crystal & space group & system & method & calculated energy band gap [eV] & lab value \\
\hline
HfMoN2 & Imm2, No. 44 & uniaxial [100] strain of -1.5%, laterally clamped & PBE & 0.00 & - \\
Ga4TeSeS2 & P3m1, No. 156 & - & PBE0 & 1.53 & - \\
Cs5RbI6 & P-3m1, No. 164 & - & HSE06@PBE & 4.90 & - \\
BiSbTe3 & Pnma, No. 62 & - & r2SCAN+rVV10 & 0.48 & - \\
Ni3Al4 & R-3m, No. 166 & strained +4.5% in shear between [0001] and [1-100] & PBE & 0.00 & - \\
cubic Laves phase Au2Pb & - & -2% isotropic strain within the (001) plane & r²SCAN & 0.00 & unstrained Au2Pb (Fd-3m): band gap = 0 eV (a metal, no gap) \\
NaLiCrO4 & Cmcm & +2.25% shear strain between [001] and [100] & HSE06 & 3.96 & - \\
HfZrSi2 & P21/m & +0.5% biaxial strain in the (001) plane & WC & 0.00 & - \\
3R-MoS2 & R3m & - & GLLB-SC & 1.20 & - \\
Zr3VC4 & Pm-3m & - & rev-vdW-DF2 & 0.00 & - \\
GaTe & P63mc & - & PBE+D3 & 0.25 & GaTe (C2/m): band gap = 1.66 eV (298 K) \\
BaSrTi2O6 & Cm & +1% biaxial strain in the (001) plane & PBEsol & 2.11 & Ba0.5Sr0.5TiO3 (alloy, Pm-3m): optical gap = 3.2 eV (film, spin-coated at 8000 rpm on Si(100), annealed 850 C, reflectance Tauc plot) \\
LaPt2B2C (lanthanum platinum borocarbide) & I4/mmm, No. 139 & - & r²SCAN & 0.00 & band gap = 0 eV (LuNi2B2C type, a metal, no gap) \\
Pb2SnTiO6 & Pmm2, No. 25 & strained +6.75% in shear between [100] and [001] & HSE06 & 3.11 & - \\
Zn6SeS2Te3 & P31m, No. 157 & - & HSE06 & 1.36 & - \\
La3AgGeS7 & P63 & +2% biaxial strain in the (0001) plane & PBE & 1.99 & unstrained La3AgGeS7 (hexagonal, P63): band gap = 2.5 eV \\